Computed values

reaction Mo((CH3)3CN)(NH)* → Mo((CH3)3CNH)N* on Mo/N-terminated β-Mo2N(001) by rev-vdW-DF2 => r(N···H) of the scissile bond in the transition structure 1.22 Å, dTS(N-H), forming bond 1.45 Å, TS imaginary mode frequency with a frozen slab (absolute value) 1285 1/cm, net Bader charge on the adsorbate in the activated complex -0.92 e, ZPE correction to Ea,fwd -0.13 eV